Calculated properties

According to ωB97X-D3(BJ), the protolytic ligand substitution of TaI5(g) with HN(CH3)2(g) that produces Ta(N(CH3)2)I4(g) and releases HI(g) has a ΔSTS (298 K, 1 bar, singlet, step 1 of 2, vs. separated reactants) of -179.0 J/(mol K) and a ΔZPE‡ relative to separated reactants (singlet path, step 1 of 2) of 5.5 kJ/mol.